Computed values

At the r²SCAN level, the interface between Ni₅Ga₃ and AlGaN₂ (0001̄) shows an interface energy of 2.08 J/m².
According to r²SCAN, the interface between Re₂P and 3C-SiC (100) has an interface energy of 2.25 J/m².